Simulation summary

PBE0-D3(BJ) predicts that the gas-phase reaction GeMe3(OAc) → GeMe3 + OAc has a shortest Ge-O distance to the leaving ligand in the reactant of 1.850 Å, a largest Ge-O separation between the centre and the leaving ligand in the reactant of 2.896 Å, a Σ(Wiberg-Mayer bond orders) to the leaving ligand of 0.67, a k_rel (relaxed force constant) of the bond undergoing dissociation of 259 N/m, a QTAIM charge of the leaving ligand in the reactant of -0.72 e and a bond snapping energy (electronic, unrelaxed fragments) of 446 kJ/mol.